Computed values

| crystal | symmetry | system | method | magnetic moment [μB/atom] | expt. |
|---|---|---|---|---|---|
| AgCrSeTe | R3m | under biaxial strain of -1.5% in the (0001) plane | DFT-LDA | 0.75 | - |
| HfWTi2O8 | Pmmm | - | SCAN | 0.13 | - |
| Mg2CrAs2O9 | Iba2 | - | r²SCAN | 0.14 | - |
| Hf2ZrVO8 | Cmmm | - | PBEsol+U | 0.08 | - |
| PbCr2SiO6 | P4mm | - | r²SCAN | 0.40 | - |
| HgMnS2 | P3m1 | - | GGA-PBEsol | 1.25 | - |
| CuF2 | - | 2D sheet, strained +1.2% along both in-plane axes | GGA-PBE | 0.33 | - |
| CoMnO3 | R-3 | - | GGA-PBEsol | 0.00 | saturation moment per atom 0.14 μB (ilmenite, approximate, per formula unit) |
| CuZr | Pm-3m | -1.5% biaxial strain in the (111) plane | GGA-PBEsol | 0.10 | - |
| RbFeTe2 | C2/c | under biaxial strain of +1.5% in the (100) plane | WC | 0.00 | - |
| TiVO4 | Cmmm | - | DFT-LDA | 0.17 | - |
| RuFe2Pt | P4/mmm | at the lattice parameters of RuFe2Ni | GGA-PBE | 1.41 | - |
| CuGaCr2Se6 | R3 | uniaxially strained by +1% along [0001] | GGA-PBE | 0.44 | - |
| Gd3InC | Pm-3m | - | GGA-PBE | 4.24 | - |
| ScBi2FeO6 | R3 | +3% (0001) biaxial strain, out-of-plane dimension fixed | mBJ | 0.50 | - |
| MoV3O8 | C2/m | +1.5% (001) biaxial strain, out-of-plane dimension fixed | r²SCAN | 0.42 | - |